Computed values

HfO2 (Pca21), Si on Hf's site next to Ti on Hf's site, charge +1, spin 1/2, about C1 symmetry, nucleus: O with 1 Si at 1.83 Å and 2 Hf at 2.47 to 2.58 Å, with the most spin
functional: r²SCAN on HSE06 geometries
remark: a lower, rearranged state exists; the electron may be partly the host's own
C_Q(¹⁷O): -10.2 MHz
N↑ − N↓ in the atom's Voronoi cell: 0.685 electrons